Simulation summary

TASK on r2SCAN geometries predicts that ZnSe (F-43m) with In on 3.12% of the Zn sites (6.9×10²⁰ cm⁻³) (periodic array of neutral dopants, at the undoped r2SCAN lattice, no spin-orbit coupling) (remark: not checked against measurements) has a calculated energy gap of the pure host crystal of 2.813 eV.

HSE06 on r2SCAN geometries gives heavily doped InGaZnO$_4$ (R3m) in which 3.1×10²¹ iodine atoms per cm³ replace 6.25% of the oxygen atoms (Ga and Zn each in their own layers, supercell of neutral dopants, dopant site with 1 Ga and 3 Zn nearest neighbors, lattice constants from undoped r2SCAN, SOC not included) (remark: not checked against measurements) a calculated energy gap of the pure host crystal of 2.996 eV.

r2SCAN gives Si$_3$Ge in the P-4m2 structure with 3.12% substitution of Ge by N (3.8×10²⁰ cm⁻³) (ordered alloy, periodic neutral dopants, undoped r2SCAN lattice, site symmetry m, no SOC) (remark: not checked against measurements) a calculated energy gap of the pure host crystal of 0.553 eV.

TASK on r2SCAN geometries predicts that the F-43m BP host with germanium incorporated at 1.56% of the boron lattice positions (6.7×10²⁰ cm⁻³) (periodic neutral impurities, r2SCAN lattice of the undoped host, spin-orbit coupling neglected) (remark: not checked against measurements) has a calculated energy gap of the pure host crystal of 1.481 eV.